{"compound": "LiYSc4S8", "space_group": "R3m", "method": "HSE06", "calculated lowest direct bandgap [eV]": 2.81, "calculated SOC-corrected band gap [eV]": 2.78}
{"compound": "Li3UTe4", "space_group": "P2/c", "method": "HSE06", "calculated lowest direct bandgap [eV]": 0.86}
{"compound": "Cs6UO6", "space_group": "R-3", "method": "HSE06", "calculated lowest direct bandgap [eV]": 3.93, "calculated SOC-corrected band gap [eV]": 3.44, "calculated minimum direct band gap with spin-orbit coupling [eV]": 3.62}
{"compound": "LiLaF4", "space_group": "I41/a", "method": "HSE06", "calculated lowest direct bandgap [eV]": 9.93, "calculated SOC-corrected band gap [eV]": 9.84}